Sn4C2TeSe in P-6m2, #187, P = 9 GPa
functional: LDA
volume per atom: 17.8 Å³ per atom